Crystal  Space group  System  Method  Result
RuPt2Ni  No. 123  -3.6% uniaxial strain along [110], other dimensions held  SCAN  density of states within about 0.2 eV of the Fermi energy 1.270 states/eV per atom; energy difference ΔE with respect to the unstrained lattice 33.49 meV per atom; applied uniaxial stress (σ > 0 for tension) -23.66 GPa
SrCd2S3  No. 65  -  GGA-PBEsol  density of states within about 0.2 eV of the Fermi energy 0.153 states/eV per atom
W2IrAg  No. 25  -  GGA-PBEsol  density of states within about 0.2 eV of the Fermi energy 0.677 states/eV per atom; avg. Fermi velocity vF 3.809 10⁵ m/s
GeGa2Te4  No. 166  on the lattice of GeSc2Te4  r2SCAN+D3(BJ)  density of states within about 0.2 eV of the Fermi energy 0.522 states/eV per atom